Calculated properties

HCO adsorbed on Ir(211) precovered with 1.6 (MeCp) per nm², 1.82 nm² cell
functional: rev-vdW-DF2
net Bader charge on the adsorbate: -0.40 e
work function change on adsorption: -0.02 eV
highest harmonic wavenumber of the adsorbate: 2871 cm-1

SiH3SiHSiH3 on Ni/Si-terminated NiSi(111) with 8.6 preadsorbed CO per nm², surface cell area 1.16 nm²
functional: rev-vdW-DF2
remark: the layer rearranges into a higher form than its reference, and a lower one may exist
net Bader charge on the adsorbate: 0.22 e
work function change on adsorption: -0.17 eV
highest harmonic wavenumber of the adsorbate: 2210 cm-1

SiHI2 adsorbed on Si-terminated NiSi2(111) precovered with 7.8 CO per nm², 1.15 nm² cell
functional: rev-vdW-DF2
remark: the layer rearranges into a lower form than its reference; an adsorbed state may be short-lived; the layer has a lower arrangement that the search missed; the layer is metastable
net Bader charge on the adsorbate: -0.05 e
work function change on adsorption: -0.21 eV
highest harmonic wavenumber of the adsorbate: 2174 cm-1

O2 on unpassivated TiC(100), molecular adsorbate, areal density 0.82 nm⁻²
functional: r²SCAN+rVV10
remark: at best metastable, as a reacted form is lower in r2SCAN+rVV10
net Bader charge on the adsorbate: -1.00 e
work function change on adsorption: 0.70 eV
magnitude of the adsorbate's Hirshfeld spin moment: 0.00 μB

chd adsorbed on Mo(110) precovered with 2.7 CH2CHCH2 per nm², 1.12 nm² cell, chd: 1,3-cyclohexadiene
functional: rev-vdW-DF2
net Bader charge on the adsorbate: -0.99 e
work function change on adsorption: -0.16 eV
highest harmonic wavenumber of the adsorbate: 3047 cm-1

HfCp2Me2 adsorbed on bare θ-TaN(0001), ending in Ta, molecular adsorbate, areal density 1.12 nm⁻²
functional: r²SCAN+rVV10
remark: partly dissociated, with a bond stretched by over 18%; the surface is metastable, as it has a lower form; at best metastable, as a reacted form is lower in r2SCAN+rVV10
net Bader charge on the adsorbate: -3.37 e
work function change on adsorption: -2.01 eV

IrCl3 adsorbed on Si-terminated IrSi(011) (axes b < a < c) with 7.6 Cl per nm² adsorbed beforehand, surface cell area 1.57 nm²
functional: rev-vdW-DF2
remark: the layer rearranges into a higher form than its reference, and a lower one may exist; an adsorbed state may be short-lived
net Bader charge on the adsorbate: -1.04 e
work function change on adsorption: 0.11 eV
highest harmonic wavenumber of the adsorbate: 359 cm-1

MoBr4 adsorbed on Si-terminated tetragonal MoSi2(112) precovered with 8.1 Cl per nm², 1.24 nm² cell
functional: rev-vdW-DF2
remark: the surface itself rearranges; the layer has a lower arrangement that the search missed; may include a further rebuilding of the surface
net Bader charge on the adsorbate: 0.16 e
work function change on adsorption: 0.00 eV
highest harmonic wavenumber of the adsorbate: 313 cm-1